DFT results

formula  case  theory  remark  result
Zn2SnO4 (P4122) with 3.12% of the O sites occupied by F (1.5×10²¹ cm⁻³)  periodic array of neutral dopants, site beside 3 Zn and 1 Sn, at the undoped r2SCAN lattice, site symmetry 1, no spin-orbit coupling  TASK on r2SCAN geometries  not checked against measurements; another form is close in energy, and other methods may prefer it  Fermi level above the conduction band edge (undoped host with as many electrons in jellium) 1.301 eV
tetragonal (P42/nmc) phase of ZrO2 doped with Pr on 12.5% of cation sites, with 3.12% of the O sites vacant for charge compensation  stress-free, one quasi-random Zr28Pr4O62 cell  r2SCAN+rVV10  -  density 6.186 g/cm³; effective polar phonon frequency 239 cm-1